DFT results

Formula & Space group & Theory & Result \\
\hline
ordered Hf$_{2.5}$Zr$_{0.5}$C$_2$ & C2/m & r²SCAN & mean Bader effective charge Q$_B$ of Hf 1.40 e; mean Bader effective charge Q$_B$ of Zr 1.92 e; mean Bader effective charge Q$_B$ of C -2.23 e \\
RbCoNp$_2$S$_4$ & Cmcm & r²SCAN & mean Bader effective charge Q$_B$ of Rb 0.81 e; mean Bader effective charge Q$_B$ of Co 0.60 e; mean Bader effective charge Q$_B$ of Np 1.82 e; mean Bader effective charge Q$_B$ of S -1.26 e \\
Rb$_3$GeSe$_3$ & C2/m & r2SCAN+rVV10 & mean Bader effective charge Q$_B$ of Rb 0.80 e; mean Bader effective charge Q$_B$ of Ge 0.78 e; mean Bader effective charge Q$_B$ of Se -1.06 e \\
CaMnCoAs$_2$ & Cm & r²SCAN & mean Bader effective charge Q$_B$ of Ca 1.43 e; mean Bader effective charge Q$_B$ of Mn 0.79 e; mean Bader effective charge Q$_B$ of Co 0.23 e; mean Bader effective charge Q$_B$ of As -1.23 e \\
MgInMoF6 & P-31c & r2SCAN+U & mean Bader effective charge Q$_B$ of Mg 1.79 e; mean Bader effective charge Q$_B$ of In 0.99 e; mean Bader effective charge Q$_B$ of Mo 2.15 e; mean Bader effective charge Q$_B$ of F -0.82 e \\
Ra2LaPaO6 & Fm-3m & r²SCAN & mean Bader effective charge Q$_B$ of Ra 1.63 e; mean Bader effective charge Q$_B$ of La 2.10 e; mean Bader effective charge Q$_B$ of Pa 2.89 e; mean Bader effective charge Q$_B$ of O -1.37 e \\
La$_3$Rh$_7$Ge$_2$ & R$\bar{3}$m & r²SCAN & mean Bader effective charge Q$_B$ of La 1.45 e; mean Bader effective charge Q$_B$ of Rh -0.69 e; mean Bader effective charge Q$_B$ of Ge 0.23 e \\
CaAg8Al4 & I4/mmm & r²SCAN & mean Bader effective charge Q$_B$ of Ca 1.43 e; mean Bader effective charge Q$_B$ of Ag -0.64 e; mean Bader effective charge Q$_B$ of Al 0.91 e \\
EuPSe$_3$ & P2$_1$/c & r2SCAN+rVV10 & mean Bader effective charge Q$_B$ of Eu 1.50 e; mean Bader effective charge Q$_B$ of P 0.40 e; mean Bader effective charge Q$_B$ of Se -0.63 e \\
Au2GaAl6 & Immm & r²SCAN & mean Bader effective charge Q$_B$ of Au -3.92 e; mean Bader effective charge Q$_B$ of Ga -2.61 e; mean Bader effective charge Q$_B$ of Al 1.74 e \\
NiGeS & Pca2$_1$ & r²SCAN & mean Bader effective charge Q$_B$ of Ni 0.16 e; mean Bader effective charge Q$_B$ of Ge 0.53 e; mean Bader effective charge Q$_B$ of S -0.69 e \\
DyZnPO & R$\bar{3}$m & r²SCAN & mean Bader effective charge Q$_B$ of Dy 2.07 e; mean Bader effective charge Q$_B$ of Zn 0.65 e; mean Bader effective charge Q$_B$ of P -1.31 e; mean Bader effective charge Q$_B$ of O -1.42 e \\
YGeCl$_5$ & C2/c & r2SCAN+rVV10 & mean Bader effective charge Q$_B$ of Y 2.19 e; mean Bader effective charge Q$_B$ of Ge 1.20 e; mean Bader effective charge Q$_B$ of Cl -0.68 e \\
BaOs2F12 & P-1 & r2SCAN+rVV10 & mean Bader effective charge Q$_B$ of Ba 1.79 e; mean Bader effective charge Q$_B$ of Os 2.75 e; mean Bader effective charge Q$_B$ of F -0.61 e \\
Cs2AgNbS4 & Fddd & r2SCAN+rVV10 & mean Bader effective charge Q$_B$ of Cs 0.83 e; mean Bader effective charge Q$_B$ of Ag 0.33 e; mean Bader effective charge Q$_B$ of Nb 1.87 e; mean Bader effective charge Q$_B$ of S -0.96 e \\
Mg$_2$CuIn$_3$ & Cmcm & r²SCAN & mean Bader effective charge Q$_B$ of Mg 1.52 e; mean Bader effective charge Q$_B$ of Cu -0.88 e; mean Bader effective charge Q$_B$ of In -0.72 e \\